Simulation summary

DFT (r2SCAN) predicts that an O atom (bonded to 4 In; 3.23 Å from the defect) at an O vacancy holding two H (charge 0; as two H on metals; the missing O was bonded to 2 Ga and 1 Zn; nearest metals Ga at 1.6 Å, Ga at 2.1 Å, Zn at 2.1 Å, Ga at 3.2 Å and In at 3.5 Å) in non-crystalline In–Ga–Zn oxide with [In]:[Ga]:[Zn] = 10:1:1 (remark: not checked against measurements; a learned potential made the glass; includes a lasting rearrangement of the glass; with the core hole its sign may differ) has an initial-state ΔBE(O 1s) vs. the O mean in the defect-free film of 0.03 eV and an O 1s binding energy shift in the initial-state approximation, relative to the same atom without the defect of -0.18 eV.
r²SCAN on HSE06 geometries gives a Pt dopant on a Si site in 3C-carborundum (3C polytype, charge +1, spin 1/2, about C1 symmetry, nucleus: C with 3 Si at 1.86 to 1.91 Å and 1 Pt at 2.02 Å, 2.02 Å from the atom with the most spin) (remark: in a test radical the isotropic part was over 25% off the all-electron value) an isotropic ¹³C hyperfine coupling constant of 18.7 MHz and a ¹³C anisotropic hyperfine parameter b (A∥ = a + 2b) of 11.9 MHz.
r²SCAN molecular dynamics gives the recoil ejection of Zn(OH2) from the surface of reconstructed a-InGaZnO4 surface with OH, further modified with 5.2 HF per nm² (Zn(OH2) kicked as a whole normal to and out of the surface, 2 Zn-O and 2 Zn-F bonds to the surface, Zn lying 2.09 Å below the top atom, 1.16 nm² lateral cell, 0 K) (remark: not checked against measurements; may be off, as the trajectory didn't conserve energy well; a learned potential made the glass; the threshold for a recoil of one of its atoms alone could be quite different) an ejection threshold energy, Zn leaving as ZnF(OH2) of 14.1 eV.
r²SCAN-D4//ωB97X-D3(BJ) gives the gas-phase oxidative addition of CH3OH to MoI4 to form MoH(CH3O)I4 (remark: the same calculation in ωB97M-V missed its lab check on transition metals' reaction enthalpies) an enthalpy change of the reaction at 298 K of 56.6 kJ mol⁻¹.
DFT (r2SCAN) gives an O atom (bonded to 2 In, 1 Ga and 1 Zn; 2.54 Å from the defect) at an O vacancy (charge 0; the missing O was bonded to 1 In and 2 Ga; nearest metals In at 1.6 Å, Ga at 1.7 Å, Ga at 2.2 Å, Zn at 3.4 Å and Zn at 3.5 Å) in non-crystalline In–Ga–Zn oxide with [In]:[Ga]:[Zn] = 2:1:1 (remark: such values missed their lab check; a learned potential made the glass) a ¹⁷O quadrupolar coupling constant C_Q of 2.36 MHz and an EFG tensor asymmetry of 0.52.
rev-vdW-DF2 gives CH3/Ir(211) with 1.6 EtCp nm⁻² preadsorbed (1.82 nm² of surface per periodic cell) a shortest C–Ir bond length between adsorbate and surface of 2.10 Å, a shortest H–Ir bond length between adsorbate and surface of 1.88 Å and a length of the longest C-H bond within the adsorbed species of 1.19 Å.
r²SCAN+rVV10 gives the band of the bend of OH bonded to Si (one mode per cell) at the reacting site before the step O-H* + SiMe3(NMe2) → O-SiMe3* + HNMe2 on dried amorphous SiO2, with strained, exposed Si and 1.4 free OH per nm² (1.5 nm² cell) (remark: such values missed their lab check in r2SCAN+rVV10; one small patch, and a learned potential made the glass) a harmonic frequency ω of 854 cm-1.
hybrid DFT (HSE06) predicts that the O interstitial near the amorphous Al2O3/bixbyite In2O3(001) interface (2.7 Å from interface 2 inside amorphous Al2O3, coordinated by 1 Al + 1 In + 1 O in the +2 charge state and by 2 Al + 2 In in the -2 state) (remark: one site in one model) has a total spin moment in charge state 0 of 0.00 μ_B, a length of the shortest bond formed by the O atom, with O, in the 0 charge state of 1.467 Å and an intrinsic atomic orbital charge, O atom, q = 0 of -0.44 e.
ωB97M-V/SMD//B3LYP-D4 gives the first transition state in the aqueous oxidation of the Si-Si bond of Si(OH)3-Si(SiH3)2GeH3 (a cluster model of SiGe) by peracetic acid (3 further explicit waters, etchant at 1 mol/L, multistep oxidation; at this point: Si-O forms and H transfer) a Si(central)–Si(leaving) Wiberg index of 0.84, an intrinsic atomic orbital (IAO) charge on the Si center of 1.56 e, an IAO charge q(Si) of the leaving atom of -0.23 e and a Si-O WBO (bond being formed) of 0.23.
hybrid DFT (HSE06) predicts that a vacant Si site near the boundary between Si3N4 and a Si(001) substrate (site with 4 bonded Si neighbours, 9.3 Å into Si from interface 1) (remark: one site in one model; a nearby site is lower; a lower state of another sort isn't counted; this method missed its lab check) has a vertical trap level E_T − E_V(Si) for charge +1 → 0 of 0.33 eV, an E_relax after vertical transition (+1 → 0) of 0.07 eV and a mass-weighted displacement ΔQ between charge states +1 and 0 of 8.6 amu^½ Å.
transition-state theory on ωB97M-V//r²SCAN+rVV10 predicts that the reaction OH* + EtOH → OEt* + H2O (surface group's replacement) on hydroxylated anatase TiO2(001) (4.7 terminal OH nm⁻²) (cell cross-section 1.28 nm² parallel to the surface) (remark: not checked against measurements; the products lie above the transition state) has a log10(k/s⁻¹) from the adsorbed state at 400 °C of 10.5.
hybrid DFT (HSE06) gives a complex of a Mg dopant on an Al site and a Li dopant on an Al site in wurtzite aluminium nitride (most stable configuration of each charge state) (remark: not checked against measurements) a lowest principal value of the elastic dipole tensor for q = -1, E_F = E_VBM (positive = expansive) of 2.5 eV, a middle principal elastic dipole moment at charge -1, Fermi level at VBM (sign convention: positive expands the crystal) of 16.3 eV and a largest principal value of the elastic dipole tensor in charge state -1 with the Fermi level at the VBM (positive for lattice expansion) of 19.6 eV.